Compound, Space group, System, Method, Largest principal refractive index in the long-wavelength limit, E0 (Wemple-DiDomenico model) [eV]
Ca6N3IBr2, "P-3m1, trigonal", -, "r²SCAN with the gap of HSE06, with independent particles", 2.16, 6.8
lanthanum yttrium aluminum oxide LaYAl2O6, "Pmc21, orthorhombic", -, "r²SCAN with the gap of HSE06, with independent particles", 1.96, 11.4
SnGe2O6, P42/mnm, -, "r²SCAN with the gap of HSE06, with independent particles", 1.98, 11.1
bixbyite Al2O3, -, -, "r²SCAN with the gap of HSE06, with independent particles", 1.70, 14.5
BaLa2TiO6, Pc, -, "r²SCAN with the gap of HSE06, with independent particles", 2.11, 8.7
BaLaLuTiO6, "Pc, monoclinic", gap: G0W0, "r²SCAN with the gap of G0W0@r²SCAN, with independent particles", 2.08, 9.5
Li2Zn2S3, R-3m, -, "r²SCAN with the gap of HSE06, with independent particles", 2.51, 6.4
LaB3O6, R3, -, "r²SCAN with the gap of HSE06, with independent particles", 1.81, 13.9
LiAlP2S6, "P-31c, trigonal", -, "r²SCAN with the gap of HSE06, with independent particles", 2.55, 6.6
NaSiB6, "Cmcm, orthorhombic", -, "r²SCAN+rVV10 with the gap of HSE06, with independent particles", 2.74, 6.6
hafnium titanium tin oxide Hf4TiSn3O16, "P2, monoclinic", -, "r²SCAN with the gap of HSE06, with independent particles", 2.05, 9.8
Lu3Mg2GaTi2O12, "I41/acd, tetragonal", gap: G0W0, "r²SCAN with the gap of G0W0@r²SCAN, with independent particles", 1.90, 11.3
Li3B3Te2O12, "Ia-3d, cubic", -, "r²SCAN with the gap of HSE06, with independent particles", 1.83, 11.3
lithium cadmium telluride Li2CdTe2, "P3m1, trigonal", -, "r²SCAN+rVV10 with the gap of HSE06, with independent particles", 2.61, 4.8
beryllium indium sulfide BeIn2S4, "Fd-3m, cubic", -, "r²SCAN with the gap of HSE06, with independent particles", 2.50, 6.5
Bi2SiTeO8, "P-1, triclinic", -, "r²SCAN+rVV10 with the gap of HSE06, with independent particles", 2.25, 8.3
sodium scandium titanium oxide NaScTi2O6, "C2/c, monoclinic", -, "r²SCAN with the gap of HSE06, with independent particles", 1.95, 8.8
orthorhombic ZnSiN2, -, -, "r²SCAN with the gap of HSE06, with independent particles", 2.11, 9.9
MgBeP2S6, P-31c, -, "r²SCAN with the gap of HSE06, with independent particles", 2.59, 6.6
WS2, R3m, -, "r²SCAN with the gap of HSE06, with independent particles", 3.59, 4.4
calcite-type AlBO3, R-3c, gap: G0W0, "r²SCAN with the gap of G0W0@r²SCAN, with independent particles", 1.68, 16.7
BeSiS3, "Cmc21, orthorhombic", -, "r²SCAN with the gap of HSE06, with independent particles", 2.42, 7.0
Tl4SiS4, "Cc, monoclinic", gap: HSE06, "r²SCAN with the gap of HSE06, with independent particles", 2.71, 4.9
Ca16Si14BAsN32, P2, -, "r²SCAN with the gap of HSE06, with independent particles", 2.11, 9.2